When missing O atom with S added, near the boundary of amorphous SiO2 on amorphous InGaZnO4 (model 2) (0.5 Å into the amorphous InGaZnO4 from interface 2) is calculated with HSE (remark: one site in one model), the net spin moment (charge state 0) is 0.00 μB, the length of the S atom's shortest bond, to Si (charge state 0) is 2.083 Å and the intrinsic atomic orbital (IAO) charge of the S atom (charge state 0) is -0.39 e.
When near-interface O vacancy in SiO2/Si(110) (3.4 Å into the amorphous SiO2 from interface 2, at a site bonded to 2 Si) is calculated with HSE (remark: one site in one model), the net spin moment (charge state +2) is 0.00 μB and the shortest distance across the vacancy, Si-Si (charge state +2) is 5.35 Å.
When a Si3≡C• dangling bond near the SiO2/4H-SiC(11-20) interface (0.9 Å into the 4H-SiC from interface 2) is calculated with HSE (remark: one site in one model), the net spin moment (charge state 0) is 1 μB, the length of the C atom's shortest bond, to Si (charge state 0) is 1.849 Å, the intrinsic atomic orbital (IAO) charge of the C atom (charge state 0) is -0.84 e and the largest Hirshfeld spin of one atom, on C (charge state 0) is 0.61 μB.